DFT results

When spinel silicon nitride (+1.6% uniaxial strain along [001]) is calculated with HSE06+BSE, the refractive index at 589 nm with excitons is 2.266. In the lab, unstrained Si3N4 (amorphous) shows a refractive index of 2.02 (at 633 nm). We ran HSE06+BSE on MgAs2O6 (space group P-31m, trigonal) (-2.4% uniaxial strain along [11-20]) and found that its refractive index at 589 nm with excitons is 1.903.